{"formula": "monoclinic hafnium(IV) oxide", "sg": "P21/c", "case": "Ca at the Hf position complexed with Ta at the Hf position, charge -2, spin 1/2, about C1 symmetry, nucleus: Ta with 7 O at 1.96 to 2.26 Å, part of the defect and with the most spin", "xc": "r²SCAN on HSE06 geometries", "net unpaired spin inside the atomic Voronoi polyhedron [electrons]": 0.625}
{"formula": "dissociation of adsorbed SiH3CH3 into adsorbed SiH2CH3 and adsorbed H on Si-terminated MnP-type RhSi(011) (axes b < a < c) precovered with 12.6 Si atoms/nm²", "case": "supercell area of 1.58 nm²", "xc": "r²SCAN+rVV10//rev-vdW-DF2", "remark": "not checked against measurements; the search may have missed a lower arrangement of the layer", "reaction energy for separately adsorbed reactants and products [eV]": -0.97}
{"formula": "HfZrO4 (hafnium zirconate)", "sg": "Pc", "case": "Ta at the Hf position complexed with a H interstitial, polar orthorhombic phase, Hf and Zr in alternate (001) planes, charge +1, spin 1/2, about C1 symmetry, nucleus: Ta with 7 O at 2.01 to 2.31 Å, part of the defect and with the most spin", "xc": "r²SCAN on HSE06 geometries", "remark": "this charge is never the stable one", "net unpaired spin inside the atomic Voronoi polyhedron [electrons]": 0.635}
{"formula": "amorphous indium-gallium oxide (2:1 In:Ga)", "case": "O atom (bonded to 2 In and 1 Ga; to 3 In and 1 Ga without the defect; 2.70 Å from the defect) at two interstitial H from a split H2 (charge 0; as one H on metal and a hydroxyl; the metals nearest to either H are In at 1.7 Å, Ga at 2.5 Å, In at 2.7 Å, In at 2.8 Å and In at 3.0 Å)", "xc": "r2SCAN", "remark": "not checked against measurements; a learned potential made the glass; with the core hole its sign may differ", "ΔE_B(O 1s, initial state) with respect to the pristine-film O average [eV]": 0.02, "initial-state chemical shift of the O 1s XPS binding energy from the same atom's defect-free value [eV]": -0.48}
{"formula": "tetragonal HfSiO4 (hafnium(IV) silicate)", "sg": "I41/amd", "case": "vanadium at the Si position, chemical potentials referenced to the elemental phases", "xc": "HSE06", "remark": "a hybrid suits this metal reservoir poorly; not checked against measurements", "defect formation energy E^f for a mid-gap Fermi level [eV]": 1.82, "preferred defect charge q with the electron chemical potential at mid-gap [e]": 0.00, "E_form at the VBM (q = +1) [eV]": -1.40, "E_form at the VBM (q = 0) [eV]": 1.82, "E_form at the VBM (q = -1) [eV]": 6.07, "E_form at the VBM (q = -2) [eV]": 12.66}
{"formula": "H-passivated 4H-SiC(000-1), one H on each outermost C, after 2.0 H per nm² have been taken up", "case": "0.98 nm² supercell", "xc": "r²SCAN+rVV10", "remark": "a rebuilt layer, which a real surface needn't reach; on the hexagonally stacked one of this polytype's two terraces; this method missed its lab check on level shifts", "vacuum level shift relative to the unmodified surface, referenced to the electrostatic potential deep in the slab [eV]": 0.24}
{"formula": "zinc-blende gallium(III) antimonide", "case": "H interstitial, charge state -1", "xc": "PBEsol", "remark": "from a small supercell, whose images affect the defect strongly; the host's gap nearly or wholly closes in this functional", "H–Ga stretching force constant for the nearest Ga atom [eV/Å²]": 7.3, "radial force constant k_r between H and each of the 2nd to 4th closest neighbouring Ga atoms [eV/Å²]": -0.3, "H–Sb stretching force constant for the 3 nearest Sb neighbors [eV/Å²]": 0.2, "H–Sb stretching force constant for the 4th to 6th nearest Sb atoms [eV/Å²]": 0.7}
{"formula": "HCOOH* dissociation to CHOH* and O* on the Ru(0001) surface at a Cp precoverage of 1.9 nm⁻²", "case": "supercell area of 1.59 nm²", "xc": "harmonic transition-state theory on rev-vdW-DF2", "remark": "this method missed its lab check on clean surfaces' barriers; an adsorbed state may be short-lived", "log10 k_b (s⁻¹ per site, unit coverages) at 300 °C": 1.7}
{"formula": "Fe5 cluster on Co(0001)", "case": "minimum-energy surface-parallel geometry", "xc": "RPBE", "shortest Fe-Fe bond length in the cluster [Å]": 2.48, "nearest-neighbour distance to surface Co [Å]": 2.32, "total Bader charge of the cluster [e]": 0.70, "net spin magnetisation of the cluster by Hirshfeld partitioning [μ_B]": 15.6, "binding energy of the cluster to the surface, relative to the free cluster in the same frozen geometry (positive if bound) [eV]": 10.47}
{"formula": "gas-phase EI fragmentation pathway AsH2(NiPr2) + e⁻ → [AsH2]⁺ + NiPr2 + 2e⁻", "xc": "B2GP-PLYP-D3(BJ)//ωB97X-D3(BJ)", "remark": "not checked against measurements", "thermodynamic energy threshold E_thr at 0 K [eV]": 11.54}
{"formula": "cubic diindium trioxide", "case": "Tc at the In position, In site with 6 O ligands, mean bond length 2.19 Å, net spin moment 1 μB when the charge is +3 and 2 μB when it is +2", "xc": "r2SCAN", "remark": "such values missed their lab check", "ΔE_rel at q = +3, initial geometry q = +2 [eV]": 0.76, "S (q = +3, from the q = +2 geometry)": 18, "energy of the effective phonon mode at charge +3, 1D configuration coordinate for the +3/+2 transition [meV]": 35, "ΔE_rel at q = +2, initial geometry q = +3 [eV]": 0.88, "S (q = +2, from the q = +3 geometry)": 22, "energy of the effective phonon mode at charge +2, 1D configuration coordinate for the +3/+2 transition [meV]": 35}
{"formula": "amorphous indium-zinc oxide (1:5 In:Zn)", "case": "O atom (bonded to 2 In and 2 Zn; 3.88 Å from the defect) at an O vacancy with one H 4.0 Å away (charge -1; as H on metal; the missing O was bonded to 4 Zn; the metals nearest to the vacant site are In at 1.9 Å, Zn at 2.0 Å, Zn at 2.0 Å, Zn at 2.0 Å and In at 3.2 Å)", "xc": "r2SCAN", "remark": "such values missed their lab check; a learned potential made the glass; it may ionize in a larger cell; metals trap two of the electrons, and in HSE06 such forms are almost never as stable as charge +1", "C_Q(¹⁷O) [MHz]": -1.85, "electric field gradient asymmetry parameter": 0.85}
{"formula": "GeSe with an amorphous structure", "case": "reaction Ge-Ge + HCl → Ge-Cl + H-Ge of one molecule with one Ge-Ge bond, at one 2.59 Å bond picked for a low product, with the attacked Ge bonded to 2 Se and 1 Ge, and the leaving Ge to 3 Se and 1 Ge at angles of 107°, 116° and 122° to the bond, in the product", "xc": "r²SCAN+rVV10", "remark": "a learned potential made the glass; the molecule splits at another bond first", "Bader charge on Ge at the site of attack [e]": 0.82, "Bader charge on the leaving Ge atom [e]": 1.07, "atoms-in-molecules (AIM) net charge of the molecule's chlorine [e]": -0.60, "atoms-in-molecules (AIM) net charge of the transferred hydrogen [e]": -0.28}
{"formula": "Si(110), with one H on each top Si atom, then modified (added HCl: 3.2 per nm²)", "case": "recoil ejection of Cl from the surface, kick along the outward normal to the Cl atom, which has 1 Cl-Si bond to the surface and is outermost, 1.25 nm² cell at 0 K, one trajectory after a recoil of 5.304 eV, the departing fragment being the kicked atoms with any ligands that hung on them, less any that have broken away", "xc": "r²SCAN molecular dynamics", "normal kinetic energy of the departing fragment at 9.88 fs [eV]": 4.55, "normal kinetic energy of the departing fragment at 21.43 fs [eV]": 3.22, "normal kinetic energy of the departing fragment at 34.54 fs [eV]": 2.00, "normal kinetic energy of the departing fragment at 52.14 fs [eV]": 0.89, "normal kinetic energy of the departing fragment at 159.94 fs [eV]": 0.03, "normal kinetic energy of the departing fragment at 222.37 fs [eV]": 0.48}
{"formula": "Sc_Ni defect 3.3 Å beneath the Ni/Si-terminated (010) surface of NiSi", "case": "lattice constants ordered b < a < c", "xc": "rev-vdW-DF2", "remark": "this method missed its lab check on pure metals; metastable, as a structure with a displaced host atom lies over 1 eV lower", "Sc_Ni defect formation energy (μ_Sc from solid Sc, μ_Ni from ferromagnetic bulk Ni) [eV]": 1.69, "solute segregation energy (zero at the corresponding site 5.0 Å deep, negative where this site is more stable) [eV]": -0.20}
{"formula": "hydroxylated α-cristobalite SiO2(101) with 4.9 single silanols per nm²", "case": "reaction O-SbCl2* + Se(SiMe3)2 → O-SbCl(Se(SiMe3))* + SiMe3Cl (ligand swap with a co-reactant; following O-H* + SbCl3 → O-SbCl2* + HCl; the grafted Sb is bonded to one O of the surface), 1.63 nm² supercell", "xc": "rev-vdW-DF2//r²SCAN+rVV10", "remark": "not checked against measurements; a higher saddle may lie on the way", "activation energy with respect to the adsorbed reactant [eV]": 1.11, "transition state energy with respect to the isolated reactants [eV]": 0.15, "reverse barrier height with respect to the products in their adsorbed state [eV]": 0.92, "effective energy barrier including the desorption step (largest climb from any state to any later state) [eV]": 1.11}